1. cubic AlCo2Fe in Fm-3m, Zn_Co defect, substituted fraction x = 1/16: r²SCAN (remark: doubtful) net magnetic moment of the simulation cell (spin only) 42.13 μB
2. Ti3Mo2Co in P4/mmm: r2SCAN+rVV10 cell volume per atom 15 Å3/atom
3. monoclinic BiO6ScSr2 in P2_1/c: HSE E_f -2.5 eV/atom
4. hexagonal AsGeLa2Ni2 in P-6m2, Si_Ge defect, substituted fraction x = 1/4: PET-OMat-S (machine-learned potential) substitutional energy 0.0 eV
5. monoclinic F10Ga2GePb in C2: SevenNet-0 (machine-learned potential) cell volume per atom 15 Å3/atom
6. orthorhombic Mg2O4Si in Cmc2_1: DD-RSH-CAM computed width of the largest electronic gap close to E_F 8.877 eV, computed E_LUMO − E_HOMO 8.877 eV [observed: Mg2O4Si (forsterite, Pnma): band gap 8.8 eV]
7. orthorhombic Ge3Ir4La2Ti in C222, Co_Ir defect (site 1 of 3), substituted fraction x = 1/12: HSE D(E) averaged from about 0.4 eV below to about 0.4 eV above E_F 0.469 states/eV per atom
8. cubic Ba2LaO6Rh in Fm-3m, S_O defect, substituted fraction x = 1/18: r²SCAN ⟨d_NN⟩ at the dopant site 2.239 Å, relative change in mean atomic volume 4.353 %
9. monoclinic S2Se2TaW in Cm, atomically thin sheet, 2 layers thick: rVV10 cleaving energy 0.5 J/m²
10. tetragonal Ag4Pd5Pt in P4/mmm, (110) face, 3.9 Å thick film: HSE12s (remark: doubtful: it includes the strain energy of another functional's geometry) surface energy per unit area 1.2 J/m²
11. orthorhombic ordered Sn0.3Si0.7 in Imm2, V_Si^0 defect (site 1 of 7), supercell of 30 atoms, under tin-rich conditions: GGA-PBEsol E_form 2.9 eV
12. tetragonal Ni5Sc4Zn in P4/mmm, C_i^0 defect, 40 atoms per supercell: HSE12s (remark: doubtful: the cells may differ in a second way, such as a distortion that only some of them made, so their differences needn't come from the stated change) D(E) averaged from about 0.4 eV below to about 0.4 eV above E_F 0.396 states/eV per atom
13. triclinic Ir2Nb in P-1: PET-OMat-S (machine-learned potential) cell volume per atom 16 Å3/atom
14. Pd5Sn, (110) film, about 9 Å thick ({111} on the underlying cubic axes), with Cu for the outermost Pd: GGA-PBEsol D(E) averaged from about 0.2 eV below to about 0.2 eV above E_F 0.413 states/eV per atom
15. hexagonal Hf5N6Ti in P-6m2, Ti_Hf^0 defect (site 1 of 3), 48-atom supercell, referenced to the pure elements: GGA-PBEsol E_form 0.3 eV
16. orthorhombic BrH3K2Pd in Amm2: PBEsol+DMFT computed band gap E_g 2.7 eV